Simulation summary

Hg2CdTe3 [Cc]
functional: r2SCAN
magnetic moment per atom: 0.00 μB/atom

B4 Co4 Gd1 Y1 [P4/mmm]
functional: r2SCAN+DMFT at 600 K with a fixed double counting, paramagnetic, with an assumed rate for phonons
remark: with mostly assumed scattering
electrical resistivity at 600 K from dynamical mean-field theory: 41.9 μΩ cm
DMFT thermopower in the paramagnetic state at 600 K: -10 μV K⁻¹

Ca2HgCdSe4 [I-42m], temperature: 300
functional: Boltzmann equation in the hybrid HSE06
average lattice thermal conductivity at 300 K from the Boltzmann transport equation (HSE06): 1.45 W/m·K
smallest eigenvalue of κ_lat (HSE06, phonon BTE, T = 300 K): 0.97 W/m·K
κ_L anisotropy (max/min) at 300 K from the HSE06 phonon BTE: 1.74
HSE06 mean relative line width of the phonon modes at 300 K from the Peierls-Boltzmann equation: 3.10 %
HSE06 BTE fraction of phonon thermal conductivity arising from intermode tunneling at 300 K: 8.00 %

Cr2 Mg3 O7 [Cmc21]
functional: r2SCAN+U
phonon mean free path at 50% cumulative lattice thermal conductivity at 300 K (BTE, r2SCAN+U): 31.1 nm
four-phonon contribution to the total scattering rate of heat-carrying phonons at 300 K (BTE, r2SCAN+U): 10.7 %

Mo1 Ta3 [Cmmm]
functional: r2SCAN
heat of formation: -0.06 eV/atom

Ba5Ag2Bi [I4/mcm]
functional: r2SCAN
remark: the magnetic order is undecided
max. atomic moment: 0.04 μB
magnetization: 0.01 T
magnitude of the spin polarisation of the Fermi-level density of states: 5 %

Al1 Mn6 Si1 [P4/mmm]
functional: r2SCAN, for the best-conducting or the mean polarisation
remark: above a zero of ε1 at 0.95 eV that is too damped to count
lowest plasmon energy (best-conducting or mean polarization): 18.93 eV

Y3Sn [Pm-3m]
functional: PBEsol
mass density: 5.95 g cm⁻³
ΔE vs. competing phases: 81 meV/atom
density of states at the Fermi energy: 1.37 per eV per atom

Sc2IrCd [P4/mmm]
functional: r2SCAN
square root of the Fermi-surface average of v_F²: 5.03 10⁵ m/s
plasma frequency ω_p along a: 3.56 eV
plasma frequency ω_p along b: 5.07 eV
plasma energy along the c direction: 3.72 eV

Ba1 Cu1 Sc1 Te3 [Cmcm]
functional: r2SCAN+rVV10
magnetic moment per atom: 0.00 μB/atom

calcite-type indium orthoborate
functional: Boltzmann equation in r2SCAN
off-diagonal fraction κ_OD/κ_L at 300 K (BTE, r2SCAN): 1.69 %
r2SCAN anisotropy ratio (max/min) of the lattice thermal conductivity κ_L at 300 K: 1.01
smallest principal value of the lattice thermal conductivity tensor at 300 K calculated with the r²SCAN functional: 16.51 W/m·K
average frequency-normalised phonon broadening at 300 K at the r2SCAN level: 1.1 %
average lattice thermal conductivity at 300 K from the Boltzmann transport equation with r2SCAN: 16.65 W/m·K

chalcopyrite CuBSe2 [I-42d], temperature: 300
functional: Boltzmann equation in the hybrid HSE06
average lattice thermal conductivity at 300 K from the Boltzmann transport equation (HSE06): 6.46 W/m·K
smallest eigenvalue of κ_lat (HSE06, phonon BTE, T = 300 K): 6.19 W/m·K
κ_L anisotropy (max/min) at 300 K from the HSE06 phonon BTE: 1.13
HSE06 mean relative line width of the phonon modes at 300 K from the Peierls-Boltzmann equation: 1.50 %
HSE06 BTE fraction of phonon thermal conductivity arising from intermode tunneling at 300 K: 3.00 %

In2 Sn1 Te1 [I-42d], temperature: 300, grain: 20
functional: Boltzmann equation in PET-MAD, on a structure that the potential relaxed and DFT didn't
remark: without scattering by electrons
κ_lat along the b axis at 300 K from the phonon Boltzmann equation with a machine-learned potential: 5.47 W/m·K
MLIP-based BTE lattice thermal conductivity along c at 300 K: 5.44 W/m·K
mean phonon thermal conductivity κ_ph at 300 K and 20 nm grain size from the Boltzmann transport equation with a machine-learned interatomic potential: 1.26 W/m·K

Ge1 Pd1 Sm1 [Pnma], (201) surface plane
functional: r2SCAN
work function Φ: 3.37 eV

Au1 Te3 Y4 [Pm-3m]
functional: r2SCAN+rVV10
magnetic moment per atom: 0.15 μB/atom

NbSb6O12 [R-3]
functional: r2SCAN
G-modulus: 13 GPa
Young's modulus E: 34 GPa